Computed values

Q: What does r2SCAN give for W3B2C2(20-21) in P63/mmc?
A: The surface energy per unit area is 3.78 J/m2.

Q: What does HSE06 give for NaSnSb in P63mc?
A: The formation enthalpy is -0.28 eV/atom.

Task: estimate the the bands' velocities (r2SCAN, with PBEsol's spin-orbit correction) result for CsHf3Bi4Sb in P3m1.
Answer: bare plasma frequency from the r2SCAN functional, after any correction for spin-orbit effects 3.38 eV

Task: estimate the r2SCAN result for La3Pd2O6 in I4/mmm.
Answer: formation enthalpy -2.65 eV/atom

Q: What does ensemble Monte Carlo (on r2SCAN's valleys corrected by HSE06) give for AgCuAl2Te4 in I-4?
A: The percentage fall in electron velocity from its maximum on doubling the field is 18 %, the peak drift velocity v_p of electrons is 1.23 10⁷ cm/s, the applied field needed to bring electrons to 90% of their highest drift velocity is 9.7 kV/cm, the Monte Carlo electron mobility along the field is 1700 cm²/Vs, the average carrier energy for electrons under a 100 kV/cm applied field is 0.390 eV and the electron ⟨v⟩ over the first 50 nm travelled at F = 100 kV/cm is 1.71 10⁷ cm/s.

Task: estimate the r2SCAN result for Co6NiCuB4(010) in Pm.
Answer: surface energy per unit area 2.63 J/m2

Q: What does r2SCANh, of the electrons alone, at long wavelengths give for columbite titania?
A: The optical birefringence is 0.217 and the index of refraction (n) is 2.485.
As measured, TiO2 (phase not stated) has a refractive index of 2.72 (powder, at 589 nm, pigment). As measured, TiO2 (rutile, P42/mnm) has a size of the birefringence of 0.287 (at 589 nm).

Task: estimate the HSE06 result for Hg2SnSiP4 in I-4.
Answer: smallest HSE06 direct gap between the first and second conduction bands near the band edge (up to 5 eV) 0.90 eV

Q: What does G0W0 from r2SCAN give for B3 beryllium telluride?
A: The calculated difference between the direct and fundamental G0W0 band gaps without excitonic effects is 1.82 eV.

Task: estimate the r2SCAN+U result for Mn3HF5 in Cmmm.
Answer: crystallographic density D_x 3.78 g cm⁻³ and ΔE vs. competing phases 22 meV per atom

Task: estimate the PBEsol result for calcium gallate(001) in Pnma.
Answer: surface energy per unit area 1.10 J/m2

Q: What does r2SCAN give for Fe5RuBe4Si6 in I4/mmm?
A: The frequency of the lowest-lying optic mode at the zone centre is 162 cm⁻¹ and the maximum zone-center phonon frequency without the nonanalytic correction is 598 cm⁻¹.

Task: estimate the r2SCAN result for the (001) surface of BaGa2Si4 in Fddd.
Answer: surface energy per unit area 0.70 J/m2

Q: What does PBEsol give for YAu2Be2 in P4/nmm?
A: The mean atomic volume is 15.9 Å^3/atom.

Task: estimate the r2SCAN result for PbFCl-type zirconium oxysulfide (gap: G0W0, wavelength: 193, thickness: 500).
Answer: calculated Kane parameter E_p for the transition across the lowest direct bandgap 0.00 eV

Q: What does the bands' velocities (r2SCAN, with PBEsol's spin-orbit correction) give for Mg2HfN2 in P63mc (spin-orbit: if heavy)?
A: The bare plasma frequency from the r2SCAN functional, after any correction for spin-orbit effects is 3.32 eV.